DFT results

At the DFT (PBEsol) level, a (0 1 0)-oriented surface of N3NaZr2 (space group Immm, no. 71) shows a surface energy σ of 0.90 J m⁻².

According to r2SCAN meta-GGA, a (1 1 -2)-oriented surface of Ba2Ca3N6Si2 (space group C2/m, no. 12) has a surface energy σ of 0.71 J m⁻².

At the r2SCAN meta-GGA level, a (1 0 0)-oriented surface of Al2Ga4O9 (space group C2/m, no. 12) shows a surface energy σ of 0.62 J m⁻².

At the r2SCAN+rVV10 level, a (1 1 0)-oriented surface of Be3Cd2SSe4 (space group P1, no. 1) shows a surface energy σ of 0.54 J m⁻².

At the r2SCAN+rVV10 level, a (0 1 0)-oriented surface of AlBeCuHgTe5Zn (space group C2, no. 5) shows a surface energy σ of 0.48 J m⁻².

According to r2SCAN meta-GGA, the (130) surface of MgZnO2 (space group Pmc21) has a surface energy σ of 1.33 J m⁻².

According to r2SCAN+rVV10, a (4 0 1)-oriented surface of CaNSr (space group C2/m, no. 12) has a surface energy σ of 0.56 J m⁻².

At the r2SCAN+rVV10 level, a (0 0 1)-oriented surface of In4Mg3 (space group I4/mmm, no. 139) shows a surface energy σ of 0.63 J m⁻².

At the r2SCAN+rVV10 level, a (1 0 -2)-oriented surface of Br5S3Sb3Sn (space group P1, no. 1) shows a surface energy σ of 0.23 J m⁻².

At the r2SCAN meta-GGA level, a (11-20)-oriented surface of AlMo2Tc2Ti2 (space group R-3m, no. 166) shows a surface energy σ of 2.45 J m⁻².

According to r2SCAN meta-GGA, a (1 0 2)-oriented surface of Ca9Ge2S8 (space group P2, no. 3) has a surface energy σ of 0.42 J m⁻².

At the r2SCAN+U level, a (10-11)-oriented surface of As2MnO6 (space group P-31m, no. 162) shows a surface energy σ of 0.96 J m⁻².

At the r2SCAN meta-GGA level, a (0 1 0)-oriented surface of AlSiZr (space group Cmcm, no. 63) shows a surface energy σ of 1.23 J m⁻².

According to r2SCAN meta-GGA, the (11-20) surface of SrCu2Al3 (space group P6/mmm) has a surface energy σ of 1.22 J m⁻².

According to r2SCAN meta-GGA, the (010) surface of W2NiRu (space group Pmmn) (no spin) has a surface energy σ of 2.80 J m⁻².

At the r2SCAN meta-GGA level, a (1 0 0)-oriented surface of inverse spinel Ga2MgO4 (space group P4122, no. 91) shows a surface energy σ of 1.70 J m⁻².

At the r2SCAN meta-GGA level, the (010) surface of NaSi2N3 (space group Cmc21) shows a surface energy σ of 1.86 J m⁻².

At the r2SCAN meta-GGA level, a (0001)-oriented surface of Ni5Pt6 (space group R-3m, no. 166) shows a surface energy σ of 1.12 J m⁻².

According to r2SCAN meta-GGA, a (2 0 3)-oriented surface of O3Zr2 (space group P42/nmc, no. 137) has a surface energy σ of 1.61 J m⁻².

According to r2SCAN meta-GGA, the (100) surface of ThHf5N8 (space group P4332) has a surface energy σ of 1.42 J m⁻².

At the r2SCAN meta-GGA level, the (321) surface of Ni4Al3Ge (space group Im-3m) (no spin) shows a surface energy σ of 1.62 J m⁻².

According to r2SCAN meta-GGA, a (2 -4 1)-oriented surface of Ge3MgO9Ti (space group P-1, no. 2) has a surface energy σ of 1.16 J m⁻².

At the r2SCAN meta-GGA level, the (0001) surface of Pd2Sc2Se3 (space group R-3m) shows a surface energy σ of 0.46 J m⁻².

At the r2SCAN meta-GGA level, the (001) surface of Ag2Cd2P3S9 (space group C2/m) shows a surface energy σ of 0.04 J m⁻².

At the r2SCAN meta-GGA level, the (11-22) surface of Mn2Ni3Ga (space group P63/mmc) shows a surface energy σ of 1.92 J m⁻².

At the r2SCAN meta-GGA level, a (0 1 0)-oriented surface of GaO4Ta (space group Pbcn, no. 60) shows a surface energy σ of 1.12 J m⁻².

At the r2SCAN meta-GGA level, a (1 1 2)-oriented surface of Al2O6SrTh (space group Cmcm, no. 63) shows a surface energy σ of 1.72 J m⁻².

According to r2SCAN+rVV10, the (110) surface of Cd2Re2O7 (space group Fd-3m) has a surface energy σ of 1.44 J m⁻².

According to r2SCAN meta-GGA, the (021) surface of Sr2Ca(SO4)F4 (space group Pmma) has a surface energy σ of 0.43 J m⁻².

At the r2SCAN meta-GGA level, a (1 1 0)-oriented surface of As6Ca4Rh7 (space group Im-3m, no. 229) shows a surface energy σ of 1.22 J m⁻².

According to r2SCAN meta-GGA, a (1 1 0)-oriented surface of LiO8Sb3 (space group P21/c, no. 14) (remark: may be polar) has a surface energy σ of 1.53 J m⁻².

At the r2SCAN meta-GGA level, a (3 2 1)-oriented surface of Cu3La3Se2Sn2 (space group I213, no. 199) (remark: may be polar) shows a surface energy σ of 0.88 J m⁻².